Ir(111) (clean surface), surface Ir atom (bonded to 9 Ir, and to Ta of the adsorbate; level with the adsorbate-free surface's top heavy atom) beside intact adsorbed TaCl5, surface coverage 0.98 nm⁻² by PBEsol ΔSCF on r2SCAN+rVV10 geometries (remark: its lab check passed, but had no case like this) → Ir 4f7/2 XPS peak position on a Fermi-referenced binding-energy scale calibrated with one measured line 60.46 eV, Ir 4f7/2 chemical shift referenced to the substrate's own Ir 4f7/2 line -0.35 eV